Relaxed structures from a DFT study of interstitial He at the 1/2⟨110⟩ edge dislocation in Au (Fm-3m)

They can include metastable forms and reference structures, such as a clean host or a free molecule. Learned potentials proposed many of the starting structures, and made any amorphous part.

The defect in the dipole's cell (Au744He), relaxed in PBEsol with the first 504 atoms held:
745
Lattice="45.2454 0 0 0.075 28.1256 2.5003 0 0 10.0012" pbc="T T T"
Au 8.725 1.284 0.74
Au 23.876 1.319 0.722
Au 11.742 1.388 0.701
Au 14.77 1.437 0.68
Au 17.816 1.442 0.676
Au 20.855 1.407 0.688
Au 36.059 7.801 0.727
Au 38.954 7.782 0.73
Au 41.85 7.791 0.73
Au 44.748 7.834 0.726
Au 2.397 7.917 0.72
Au 30.279 7.947 0.721
Au 33.164 7.853 0.723
Au 5.265 8.04 0.729
Au 27.429 8.082 0.746
Au 2.692 1.002 0.824
Au 5.706 1.143 0.784
Au 26.898 1.184 0.766
Au 8.085 8.195 0.786
Au 24.631 8.24 0.828
Au 10.857 8.327 0.906
Au 21.872 8.342 0.965
Au 19.122 8.338 1.106
Au 13.607 8.359 1.054
Au 16.362 8.323 1.15
Au 13.216 3.692 1.431
Au 16.287 3.703 1.404
Au 19.368 3.695 1.414
Au 7.133 3.493 1.539
Au 25.469 3.533 1.517
Au 10.166 3.622 1.484
Au 22.427 3.647 1.46
Au 1.121 3.234 1.616
Au 43.388 3.154 1.634
Au 4.117 3.352 1.584
Au 28.494 3.389 1.567
Au 40.397 10.148 1.553
Au 0.866 10.234 1.57
Au 34.683 10.187 1.561
Au 37.539 10.153 1.553
Au 43.256 10.17 1.56
Au 3.706 10.35 1.588
Au 31.834 10.263 1.575
Au 29.002 10.393 1.602
Au 6.524 10.511 1.628
Au 26.188 10.561 1.65
Au 9.333 10.673 1.691
Au 23.378 10.706 1.72
Au 3.58 17.543 1.659
Au 6.395 17.71 1.705
Au 9.23 17.838 1.727
Au 12.082 17.915 1.736
Au 14.941 17.947 1.742
Au 17.8 17.95 1.741
Au 20.657 17.926 1.733
Au 23.508 17.863 1.718
Au 12.148 10.764 1.77
Au 14.959 10.774 1.836
Au 17.758 10.766 1.849
Au 20.563 10.766 1.799
Au 14.734 5.961 2.128
Au 17.836 5.956 2.11
Au 11.62 5.932 2.216
Au 20.948 5.943 2.174
Au 27.104 5.74 2.337
Au 8.536 5.837 2.303
Au 24.056 5.868 2.272
Au 38.944 5.437 2.425
Au 33.065 5.519 2.405
Au 41.877 5.451 2.424
Au 44.818 5.5 2.414
Au 2.53 5.586 2.391
Au 30.101 5.614 2.378
Au 5.511 5.705 2.356
Au 44.653 12.575 2.41
Au 2.242 12.672 2.435
Au 22.379 27.209 2.439
Au 13.37 27.258 2.431
Au 16.373 27.289 2.425
Au 19.377 27.273 2.427
Au 5.064 12.825 2.466
Au 27.656 12.873 2.475
Au 7.881 12.995 2.504
Au 24.837 13.035 2.514
Au 10.707 13.117 2.546
Au 4.35 26.916 2.527
Au 7.366 27.061 2.485
Au 25.385 27.099 2.469
Au 10.372 27.181 2.451
Au 22.01 13.134 2.558
Au 13.537 13.169 2.586
Au 16.361 13.175 2.608
Au 19.182 13.169 2.596
Au 4.832 20.02 2.564
Au 7.691 20.152 2.58
Au 10.581 20.245 2.574
Au 13.479 20.298 2.568
Au 16.376 20.317 2.565
Au 19.271 20.307 2.564
Au 22.166 20.265 2.566
Au 10.233 1.343 3.22
Au 25.387 1.255 3.243
Au 13.253 1.419 3.188
Au 16.292 1.444 3.176
Au 19.338 1.43 3.18
Au 22.366 1.37 3.203
Au 34.611 7.822 3.225
Au 37.507 7.788 3.229
Au 40.402 7.783 3.231
Au 43.299 7.808 3.229
Au 0.952 7.87 3.223
Au 31.719 7.895 3.221
Au 3.836 7.973 3.221
Au 28.848 8.009 3.228
Au 6.682 8.115 3.25
Au 1.189 0.941 3.341
Au 4.198 1.07 3.305
Au 7.216 1.216 3.263
Au 26.023 8.162 3.279
Au 9.475 8.27 3.34
Au 0.808 15.003 3.265
Au 3.63 15.142 3.306
Au 6.448 15.313 3.343
Au 26.282 15.355 3.34
Au 23.248 8.304 3.393
Au 9.273 15.454 3.371
Au 12.109 15.536 3.394
Au 20.619 15.545 3.396
Au 23.454 15.48 3.37
Au 14.947 15.566 3.411
Au 17.783 15.567 3.412
Au 6.047 22.423 3.434
Au 9.021 22.534 3.402
Au 11.973 22.612 3.381
Au 20.78 22.63 3.375
Au 23.728 22.563 3.391
Au 14.911 22.654 3.371
Au 17.844 22.66 3.369
Au 12.233 8.358 3.48
Au 20.498 8.352 3.541
Au 3.036 22.29 3.481
Au 14.983 8.34 3.616
Au 17.743 8.322 3.647
Au 14.748 3.701 3.913
Au 17.829 3.701 3.905
Au 20.9 3.68 3.934
Au 26.984 3.461 4.044
Au 8.648 3.562 4.013
Au 23.95 3.597 3.988
Au 11.689 3.666 3.956
Au 44.876 3.189 4.128
Au 2.616 3.289 4.102
Au 5.622 3.421 4.063
Au 38.968 10.148 4.053
Au 33.257 10.219 4.068
Au 36.11 10.166 4.057
Au 41.827 10.155 4.056
Au 44.685 10.196 4.064
Au 2.288 10.285 4.078
Au 30.415 10.321 4.086
Au 5.117 10.426 4.105
Au 27.593 10.475 4.123
Au 2.176 17.46 4.127
Au 7.929 10.596 4.157
Au 24.784 10.642 4.183
Au 10.74 10.73 4.23
Au 4.986 17.629 4.186
Au 7.81 17.78 4.218
Au 24.928 17.812 4.209
Au 10.655 17.883 4.233
Au 13.511 17.936 4.24
Au 19.228 17.942 4.238
Au 22.084 17.901 4.227
Au 16.371 17.952 4.243
Au 4.433 24.638 4.248
Au 7.445 24.777 4.207
Au 10.434 24.886 4.177
Au 22.317 24.912 4.167
Au 13.409 24.956 4.161
Au 16.376 24.985 4.156
Au 19.343 24.97 4.157
Au 21.971 10.748 4.261
Au 13.555 10.776 4.307
Au 19.159 10.769 4.331
Au 16.359 10.767 4.351
Au 16.286 5.958 4.608
Au 19.389 5.955 4.633
Au 22.508 5.913 4.725
Au 13.179 5.955 4.667
Au 7.017 5.772 4.833
Au 25.588 5.808 4.809
Au 10.07 5.893 4.764
Au 37.477 5.444 4.924
Au 40.41 5.44 4.926
Au 1.049 5.539 4.904
Au 34.539 5.485 4.914
Au 43.346 5.471 4.921
Au 4.016 5.642 4.875
Au 31.586 5.562 4.893
Au 28.608 5.674 4.86
Au 43.234 12.549 4.899
Au 0.826 12.616 4.923
Au 11.871 27.226 4.939
Au 20.878 27.247 4.931
Au 14.871 27.28 4.927
Au 17.875 27.287 4.926
Au 3.654 12.743 4.95
Au 29.065 12.788 4.957
Au 6.472 12.912 4.985
Au 26.247 12.959 4.994
Au 9.293 13.065 5.025
Au 23.424 13.094 5.036
Au 3.421 19.942 5.036
Au 2.84 26.845 5.049
Au 5.859 26.99 5.006
Au 8.871 27.126 4.967
Au 23.88 27.16 4.952
Au 12.122 13.151 5.067
Au 14.95 13.175 5.101
Au 17.771 13.173 5.106
Au 20.595 13.158 5.079
Au 6.256 20.09 5.077
Au 9.134 20.204 5.078
Au 23.612 20.23 5.068
Au 12.03 20.277 5.071
Au 14.928 20.312 5.066
Au 17.823 20.316 5.064
Au 20.719 20.291 5.065
Au 8.725 1.284 5.741
Au 23.876 1.319 5.722
Au 11.742 1.388 5.702
Au 14.77 1.437 5.68
Au 17.816 1.442 5.676
Au 20.855 1.407 5.689
Au 36.059 7.801 5.728
Au 38.954 7.782 5.73
Au 41.85 7.791 5.731
Au 44.748 7.834 5.727
Au 2.397 7.917 5.721
Au 30.279 7.947 5.722
Au 33.164 7.853 5.723
Au 5.265 8.04 5.729
Au 27.429 8.082 5.746
Au 2.692 1.002 5.825
Au 5.706 1.143 5.785
Au 26.898 1.184 5.767
Au 8.085 8.195 5.787
Au 24.631 8.24 5.829
Au 2.22 15.065 5.786
Au 5.039 15.228 5.826
Au 10.857 8.327 5.907
Au 7.859 15.39 5.858
Au 24.869 15.425 5.856
Au 10.69 15.503 5.884
Au 22.037 15.52 5.884
Au 13.528 15.556 5.904
Au 16.365 15.569 5.914
Au 19.2 15.56 5.907
Au 7.538 22.482 5.917
Au 10.499 22.578 5.89
Au 13.443 22.638 5.875
Au 19.311 22.649 5.871
Au 22.252 22.601 5.881
Au 16.378 22.661 5.87
Au 21.872 8.342 5.966
Au 4.548 22.358 5.955
Au 19.122 8.338 6.106
Au 13.607 8.359 6.054
Au 16.362 8.323 6.15
Au 13.216 3.692 6.431
Au 16.287 3.703 6.404
Au 19.368 3.695 6.415
Au 7.133 3.493 6.54
Au 25.469 3.533 6.517
Au 10.166 3.622 6.485
Au 22.427 3.648 6.46
Au 1.121 3.234 6.617
Au 43.388 3.154 6.635
Au 4.117 3.352 6.585
Au 28.494 3.389 6.568
Au 40.397 10.148 6.554
Au 0.866 10.234 6.57
Au 34.683 10.187 6.562
Au 37.539 10.153 6.554
Au 43.256 10.17 6.56
Au 3.706 10.35 6.589
Au 31.834 10.263 6.576
Au 29.002 10.393 6.602
Au 6.524 10.511 6.628
Au 26.188 10.561 6.65
Au 9.333 10.673 6.692
Au 23.378 10.706 6.721
Au 3.58 17.543 6.66
Au 6.395 17.71 6.705
Au 9.23 17.838 6.727
Au 12.082 17.915 6.737
Au 14.941 17.947 6.742
Au 17.8 17.95 6.742
Au 20.657 17.926 6.733
Au 23.508 17.863 6.719
Au 5.942 24.71 6.727
Au 8.942 24.836 6.69
Au 11.923 24.926 6.667
Au 20.829 24.947 6.661
Au 23.809 24.867 6.678
Au 14.893 24.976 6.658
Au 17.859 24.983 6.656
Au 12.148 10.764 6.77
Au 14.959 10.774 6.837
Au 17.758 10.766 6.85
Au 20.563 10.766 6.8
Au 2.92 24.567 6.774
Au 14.734 5.961 7.129
Au 17.836 5.956 7.11
Au 11.62 5.933 7.217
Au 20.948 5.943 7.175
Au 27.104 5.74 7.338
Au 8.536 5.837 7.304
Au 24.056 5.868 7.272
Au 38.944 5.437 7.426
Au 33.065 5.519 7.405
Au 41.877 5.451 7.425
Au 44.818 5.5 7.414
Au 2.53 5.586 7.392
Au 30.101 5.614 7.378
Au 5.511 5.705 7.356
Au 44.653 12.575 7.411
Au 2.242 12.672 7.436
Au 22.379 27.209 7.44
Au 13.37 27.258 7.432
Au 16.373 27.289 7.426
Au 19.377 27.273 7.427
Au 5.064 12.825 7.467
Au 27.656 12.873 7.475
Au 7.881 12.995 7.505
Au 24.837 13.035 7.515
Au 10.707 13.117 7.547
Au 4.35 26.916 7.527
Au 7.366 27.061 7.486
Au 25.385 27.099 7.47
Au 10.372 27.181 7.452
Au 22.01 13.134 7.559
Au 13.537 13.169 7.587
Au 16.361 13.175 7.608
Au 19.182 13.169 7.597
Au 4.832 20.02 7.564
Au 7.691 20.152 7.581
Au 10.581 20.245 7.575
Au 13.479 20.298 7.568
Au 16.376 20.317 7.565
Au 19.271 20.307 7.565
Au 22.166 20.265 7.567
Au 10.233 1.343 8.22
Au 25.387 1.255 8.244
Au 13.253 1.419 8.188
Au 16.292 1.444 8.177
Au 19.338 1.43 8.18
Au 22.366 1.37 8.203
Au 34.611 7.822 8.226
Au 37.507 7.788 8.23
Au 40.402 7.783 8.231
Au 43.299 7.808 8.229
Au 0.952 7.87 8.224
Au 31.719 7.895 8.221
Au 3.836 7.973 8.222
Au 28.848 8.009 8.229
Au 1.189 0.941 8.341
Au 4.198 1.07 8.306
Au 7.216 1.216 8.263
Au 6.682 8.115 8.25
Au 26.023 8.162 8.279
Au 9.475 8.27 8.34
Au 0.808 15.003 8.265
Au 3.63 15.142 8.307
Au 6.448 15.313 8.344
Au 26.282 15.355 8.34
Au 23.248 8.304 8.393
Au 9.273 15.454 8.372
Au 12.109 15.536 8.395
Au 20.619 15.545 8.397
Au 23.454 15.48 8.37
Au 14.947 15.566 8.411
Au 17.783 15.567 8.413
Au 6.047 22.423 8.435
Au 9.021 22.534 8.402
Au 11.973 22.612 8.381
Au 20.78 22.63 8.375
Au 23.728 22.563 8.391
Au 14.911 22.654 8.372
Au 17.844 22.66 8.37
Au 12.233 8.358 8.481
Au 20.498 8.352 8.541
Au 3.036 22.29 8.481
Au 14.983 8.34 8.616
Au 17.743 8.322 8.647
Au 14.749 3.701 8.913
Au 17.829 3.701 8.905
Au 20.9 3.68 8.934
Au 26.984 3.461 9.044
Au 8.648 3.562 9.013
Au 23.95 3.597 8.989
Au 11.689 3.666 8.957
Au 44.876 3.189 9.128
Au 2.616 3.289 9.102
Au 5.622 3.421 9.064
Au 38.968 10.148 9.053
Au 33.257 10.219 9.068
Au 36.11 10.166 9.057
Au 41.827 10.155 9.056
Au 44.685 10.196 9.065
Au 2.288 10.285 9.078
Au 30.415 10.321 9.087
Au 5.117 10.426 9.106
Au 27.593 10.475 9.123
Au 2.176 17.46 9.128
Au 7.928 10.596 9.157
Au 24.784 10.642 9.183
Au 10.74 10.73 9.23
Au 4.986 17.629 9.186
Au 7.81 17.78 9.219
Au 24.928 17.812 9.209
Au 10.655 17.883 9.233
Au 13.511 17.936 9.24
Au 19.228 17.942 9.238
Au 22.084 17.901 9.227
Au 16.371 17.952 9.243
Au 4.433 24.638 9.249
Au 7.445 24.777 9.207
Au 10.434 24.886 9.177
Au 22.317 24.912 9.168
Au 13.409 24.956 9.161
Au 16.376 24.985 9.156
Au 19.343 24.97 9.158
Au 21.971 10.748 9.261
Au 13.555 10.776 9.308
Au 19.159 10.769 9.332
Au 16.359 10.767 9.352
Au 16.286 5.958 9.609
Au 19.389 5.955 9.633
Au 22.508 5.913 9.726
Au 13.179 5.955 9.667
Au 7.017 5.772 9.833
Au 25.588 5.808 9.81
Au 10.07 5.893 9.765
Au 37.477 5.444 9.924
Au 40.41 5.44 9.926
Au 1.049 5.539 9.905
Au 34.539 5.485 9.914
Au 43.346 5.471 9.921
Au 4.016 5.642 9.875
Au 31.586 5.562 9.893
Au 28.608 5.674 9.86
Au 43.234 12.549 9.9
Au 0.826 12.616 9.923
Au 11.871 27.226 9.94
Au 20.878 27.247 9.932
Au 14.871 27.28 9.928
Au 17.875 27.287 9.926
Au 3.654 12.743 9.951
Au 29.065 12.788 9.958
Au 6.472 12.912 9.985
Au 26.247 12.959 9.995
Au 9.293 13.065 10.026
Au 23.424 13.094 10.037
Au 3.421 19.942 10.036
Au 2.84 26.845 10.049
Au 5.859 26.99 10.006
Au 8.871 27.126 9.967
Au 23.88 27.16 9.953
Au 12.122 13.151 10.068
Au 14.95 13.175 10.101
Au 17.771 13.173 10.107
Au 20.595 13.158 10.08
Au 6.256 20.09 10.078
Au 9.134 20.204 10.079
Au 23.612 20.23 10.069
Au 12.03 20.277 10.071
Au 14.928 20.312 10.066
Au 17.823 20.316 10.065
Au 20.719 20.291 10.066
Au 2.22 15.065 10.787
Au 5.039 15.228 10.826
Au 7.859 15.39 10.859
Au 24.869 15.425 10.856
Au 10.69 15.503 10.884
Au 22.037 15.52 10.884
Au 13.528 15.556 10.905
Au 16.365 15.569 10.915
Au 19.2 15.56 10.907
Au 7.538 22.482 10.917
Au 10.499 22.578 10.89
Au 13.443 22.638 10.875
Au 19.311 22.649 10.872
Au 22.252 22.601 10.882
Au 16.378 22.661 10.87
Au 4.548 22.358 10.956
Au 5.941 24.71 11.727
Au 8.942 24.836 11.691
Au 11.923 24.926 11.668
Au 20.829 24.947 11.661
Au 23.809 24.867 11.679
Au 14.893 24.976 11.658
Au 17.859 24.983 11.656
Au 2.92 24.567 11.774
Au 35.933 0.82 0.832
Au 32.95 0.918 0.805
Au 29.928 1.054 0.79
Au 38.905 0.784 0.854
Au 41.94 0.847 0.877
Au 44.94 0.901 0.856
Au 43.215 17.308 1.543
Au 37.451 3.115 1.63
Au 40.406 3.111 1.635
Au 34.494 3.169 1.614
Au 31.512 3.265 1.589
Au 0.777 17.389 1.6
Au 31.988 17.436 1.594
Au 29.173 17.58 1.651
Au 26.348 17.735 1.693
Au 36.3 19.722 2.232
Au 39.056 19.699 2.272
Au 41.787 19.72 2.302
Au 36.012 5.46 2.42
Au 36.139 12.542 2.396
Au 38.976 12.522 2.388
Au 41.816 12.526 2.392
Au 33.303 12.601 2.417
Au 30.475 12.713 2.442
Au 44.525 19.743 2.401
Au 33.545 19.788 2.366
Au 2.035 19.86 2.499
Au 30.729 19.894 2.464
Au 27.901 20.038 2.528
Au 34.467 26.698 2.499
Au 31.422 26.844 2.509
Au 28.394 26.981 2.502
Au 25.044 20.171 2.559
Au 37.446 26.599 2.576
Au 40.562 26.69 2.646
Au 43.576 26.714 2.615
Au 1.34 26.788 2.575
Au 37.576 14.911 3.213
Au 40.401 14.903 3.209
Au 43.226 14.926 3.232
Au 34.75 14.951 3.236
Au 37.425 0.797 3.343
Au 34.448 0.862 3.32
Au 31.442 0.982 3.293
Au 28.412 1.122 3.28
Au 31.923 15.04 3.269
Au 29.104 15.187 3.308
Au 32.464 22.211 3.266
Au 40.4 0.79 3.35
Au 43.434 0.866 3.37
Au 35.656 22.124 3.398
Au 29.567 22.328 3.382
Au 26.652 22.453 3.395
Au 45.235 22.183 3.575
Au 42.157 22.138 3.693
Au 36.21 17.321 4.015
Au 39.005 17.305 3.993
Au 41.809 17.299 4.018
Au 39.16 22.116 3.97
Au 35.976 3.135 4.125
Au 38.931 3.107 4.134
Au 41.89 3.126 4.132
Au 33.007 3.213 4.1
Au 30.008 3.326 4.077
Au 44.616 17.339 4.072
Au 33.391 17.375 4.06
Au 30.58 17.505 4.124
Au 27.762 17.659 4.174
Au 34.352 24.465 4.182
Au 31.295 24.571 4.218
Au 28.282 24.701 4.214
Au 25.296 24.819 4.193
Au 37.373 24.255 4.314
Au 1.413 24.508 4.308
Au 40.605 24.415 4.444
Au 43.635 24.433 4.378
Au 37.644 19.782 4.741
Au 34.922 19.726 4.809
Au 40.411 19.714 4.779
Au 43.15 19.722 4.848
Au 37.558 12.527 4.891
Au 40.396 12.522 4.889
Au 31.887 12.648 4.928
Au 34.72 12.564 4.905
Au 32.127 19.832 4.908
Au 0.649 19.791 4.953
Au 29.316 19.966 5.002
Au 26.477 20.108 5.046
Au 35.968 26.641 5.046
Au 32.945 26.762 5.012
Au 29.908 26.91 5.005
Au 26.886 27.043 4.988
Au 38.949 26.587 5.075
Au 42.065 26.689 5.134
Au 45.079 26.742 5.1
Au 33.861 22.15 5.597
Au 36.164 14.921 5.72
Au 38.99 14.909 5.705
Au 41.812 14.913 5.719
Au 44.641 14.954 5.748
Au 35.938 0.82 5.837
Au 32.946 0.922 5.802
Au 29.927 1.054 5.786
Au 33.334 14.982 5.75
Au 30.513 15.109 5.788
Au 27.695 15.268 5.825
Au 38.927 0.801 5.857
Au 41.917 0.827 5.856
Au 44.935 0.9 5.857
Au 31.012 22.265 5.863
Au 28.112 22.39 5.889
Au 25.188 22.511 5.894
Au 1.522 22.229 6.021
Au 43.711 22.154 6.121
Au 37.462 22.11 6.321
Au 40.661 22.121 6.314
Au 34.796 17.32 6.533
Au 37.615 17.302 6.494
Au 40.405 17.308 6.501
Au 43.214 17.309 6.543
Au 37.455 3.115 6.632
Au 40.415 3.117 6.634
Au 34.495 3.17 6.612
Au 31.51 3.266 6.589
Au 0.776 17.39 6.6
Au 31.984 17.431 6.594
Au 29.171 17.579 6.652
Au 26.347 17.735 6.693
Au 32.815 24.486 6.726
Au 29.78 24.639 6.715
Au 26.789 24.76 6.703
Au 35.915 24.395 6.791
Au 45.149 24.464 6.847
Au 39.002 24.355 6.88
Au 42.122 24.417 6.911
Au 39.024 19.78 7.249
Au 36.296 19.675 7.283
Au 41.779 19.706 7.305
Au 36.012 5.46 7.42
Au 36.139 12.542 7.397
Au 38.976 12.523 7.387
Au 41.817 12.526 7.392
Au 33.303 12.599 7.417
Au 30.474 12.71 7.442
Au 44.52 19.746 7.401
Au 33.499 19.755 7.355
Au 2.032 19.86 7.5
Au 30.717 19.894 7.469
Au 27.893 20.036 7.528
Au 34.451 26.694 7.527
Au 31.425 26.838 7.504
Au 28.396 26.979 7.498
Au 25.042 20.171 7.559
Au 37.487 26.644 7.577
Au 40.506 26.641 7.595
Au 43.571 26.711 7.619
Au 1.34 26.79 7.577
Au 35.107 22.046 7.958
Au 34.749 14.946 8.235
Au 37.576 14.911 8.211
Au 40.403 14.9 8.206
Au 43.227 14.926 8.233
Au 34.447 0.863 8.312
Au 31.438 0.988 8.298
Au 28.41 1.125 8.283
Au 31.921 15.033 8.269
Au 29.104 15.186 8.309
Au 37.42 0.796 8.351
Au 40.444 0.835 8.376
Au 43.431 0.864 8.361
Au 32.404 22.202 8.371
Au 29.551 22.329 8.384
Au 26.651 22.453 8.393
Au 45.246 22.185 8.571
Au 42.213 22.128 8.689
Au 39.101 22.126 8.804
Au 36.204 17.313 9.018
Au 39.014 17.294 8.986
Au 41.809 17.298 9.019
Au 35.974 3.136 9.124
Au 38.927 3.108 9.137
Au 41.902 3.14 9.139
Au 33.009 3.211 9.102
Au 30.007 3.328 9.08
Au 44.617 17.339 9.071
Au 33.387 17.363 9.066
Au 30.58 17.504 9.126
Au 27.762 17.659 9.175
Au 34.358 24.411 9.232
Au 31.264 24.594 9.223
Au 28.273 24.704 9.214
Au 25.294 24.819 9.193
Au 1.412 24.509 9.311
Au 37.584 24.417 9.365
Au 40.589 24.401 9.404
Au 43.633 24.435 9.383
He 36.449 22.111 9.726
Au 34.906 19.747 9.802
Au 37.68 19.731 9.766
Au 40.41 19.736 9.763
Au 37.557 12.527 9.891
Au 40.396 12.52 9.888
Au 31.887 12.649 9.93
Au 34.719 12.564 9.907
Au 43.151 19.715 9.851
Au 32.13 19.833 9.933
Au 0.649 19.792 9.953
Au 29.315 19.966 10.004
Au 26.477 20.108 10.048
Au 35.975 26.63 10.044
Au 32.938 26.774 10.003
Au 29.897 26.922 10.009
Au 26.884 27.045 9.989
Au 39.051 26.685 10.132
Au 42.052 26.684 10.115
Au 45.076 26.743 10.099
Au 36.161 14.922 10.72
Au 38.99 14.9 10.705
Au 41.814 14.908 10.719
Au 44.642 14.954 10.749
Au 33.335 14.986 10.754
Au 30.514 15.109 10.789
Au 27.695 15.269 10.826
Au 33.983 22.153 10.861
Au 31.004 22.271 10.865
Au 28.102 22.392 10.894
Au 25.185 22.511 10.895
Au 1.515 22.23 11.025
Au 43.701 22.151 11.14
Au 40.679 22.134 11.227
Au 34.799 17.337 11.538
Au 37.609 17.286 11.495
Au 40.411 17.292 11.497
Au 37.827 22.097 11.566
Au 35.926 24.296 11.686
Au 32.8 24.525 11.698
Au 29.773 24.644 11.723
Au 26.788 24.761 11.706
Au 45.145 24.463 11.847
Au 42.117 24.425 11.909
Au 39.107 24.444 11.951
